Simulation summary

formula; space group; system; functional; remark; result
UTcC2; Pnma; -; r2SCAN; -; density of states within about 0.4 eV of the Fermi energy 1.204 states/eV per atom
Ti2Sn; P63/mmc; Lu substituting for Sn, 1 in 12; BEEF-vdW; -; density of states within about 0.4 eV of the Fermi energy 1.017 states/eV per atom
FeRh5Pt4; P4/mmm; -; AM05; not the ground state; "density of states within about 0.4 eV of the Fermi energy 1.464 states/eV per atom; spin polarization P close to the Fermi level 3.47 %; highest spin moment of any atom 2.458 Bohr magnetons"
Ca3Ga2Ge2; Immm; -; LDA; -; density of states within about 0.4 eV of the Fermi energy 0.297 states/eV per atom
SrPdGe3; I4mm; -; LDA; -; density of states within about 0.4 eV of the Fermi energy 0.336 states/eV per atom
La2Au3ZnGa4; P-4m2; neutral La vacancy, 30-atom cell; r2SCAN; -; density of states within about 0.4 eV of the Fermi energy 0.449 states/eV per atom
fluorite-type PtSn2; -; substitutional vanadium impurity at the Sn site, substituted fraction x = 1/16; r2SCAN; -; "density of states within about 0.4 eV of the Fermi energy 0.368 states/eV per atom; spin polarization P close to the Fermi level 19.49 %; total magnetic moment per cell 2.463 Bohr magnetons; highest spin moment of any atom 2.370 Bohr magnetons"
rock-salt indium monoselenide; Fm-3m; substitutional Ru impurity at the In site (Ru_In), substituted fraction x = 1/16; r2SCAN; -; density of states within about 0.4 eV of the Fermi energy 0.373 states/eV per atom
Sn3Ge7Si6; Cm; substitutional Ga impurity at the Ge site (Ga_Ge) (site 2 of 7), substituted fraction x = 1/14; TM; -; density of states within about 0.4 eV of the Fermi energy 0.107 states/eV per atom
Sc4SiTe3; I4/mmm; Ni substituting for Si, 1 in 4; PBEsol; -; density of states within about 0.4 eV of the Fermi energy 0.458 states/eV per atom
Ru2RhCo2Al5; Pm; -; revTPSS; -; density of states within about 0.4 eV of the Fermi energy 0.468 states/eV per atom
RuCo3Si8; Fmmm; substitutional Au impurity at the Co site (Au_Co) (site 2 of 2), substituted fraction x = 1/6; TM; -; density of states within about 0.4 eV of the Fermi energy 0.344 states/eV per atom
CoNi2Cu; I-4m2; -; r2SCAN; -; "density of states within about 0.4 eV of the Fermi energy 0.924 states/eV per atom; spin polarization P close to the Fermi level -68.34 %; highest spin moment of any atom 2.040 Bohr magnetons"
Cs2OsCl6; Fm-3m; neutral Cl vacancy, 36-atom cell; r2SCAN; doubtful: the cells may differ in a second way, such as a distortion that only some of them made, so their differences needn't come from the stated change; density of states within about 0.4 eV of the Fermi energy 0.352 states/eV per atom
Sr6AuN; C2/m; neutral interstitial Sr (Sr_i), supercell of 32 atoms; r2SCAN+rVV10+SOC; -; density of states within about 0.4 eV of the Fermi energy 0.735 states/eV per atom
Sr2LaFe3O9; P-3m1; neutral vacancy on the Fe sublattice (V_Fe) (site 2 of 2), supercell of 45 atoms; r2SCAN; -; "density of states within about 0.4 eV of the Fermi energy 0.141 states/eV per atom; spin polarization P close to the Fermi level 4.84 %; total magnetic moment per cell 30.85 Bohr magnetons; highest spin moment of any atom 3.346 Bohr magnetons"
VPd2NiGe2; P-4m2; neutral Pd-on-V antisite, 24-atom cell; HSE06; -; "density of states within about 0.4 eV of the Fermi energy 0.280 states/eV per atom; spin polarization P close to the Fermi level -28.37 %; total magnetic moment per cell 10.67 Bohr magnetons; highest spin moment of any atom 2.334 Bohr magnetons"
Mn4ZnN3; P6_3/mmc; substitutional Cd impurity at the Zn site (Cd_Zn), x_Cd = 25%; r2SCAN+rVV10; -; "density of states within about 0.4 eV of the Fermi energy 0.482 states/eV per atom; spin polarization P close to the Fermi level 10.52 %; total magnetic moment per cell 56.92 Bohr magnetons; highest spin moment of any atom 3.533 Bohr magnetons"
Sr3Al11; C2/m; substitutional Ga impurity at the Al site (Ga_Al) (12-fold site), substituted fraction x = 1/22; LDA; -; density of states within about 0.4 eV of the Fermi energy 0.389 states/eV per atom
rock-salt ScN; Fm-3m; Ta substituting for Sc, 1 in 16; PBEsol; -; density of states within about 0.4 eV of the Fermi energy 0.115 states/eV per atom
MoAl12; Im-3; -; BEEF-vdW; -; density of states within about 0.4 eV of the Fermi energy 0.348 states/eV per atom
Sc4AuZn3; P4/mmm; Li substituting for Zn (site 3 of 3), 1 in 12; r2SCAN-L; -; density of states within about 0.4 eV of the Fermi energy 0.785 states/eV per atom
CaPdNiAl5; Imm2; -; HSE06; -; density of states within about 0.4 eV of the Fermi energy 0.277 states/eV per atom
rhombohedral antimony; R-3m; Pd on a lattice site (Pd_Sb), substituted fraction x = 1/32; BEEF-vdW; -; density of states within about 0.4 eV of the Fermi energy 0.316 states/eV per atom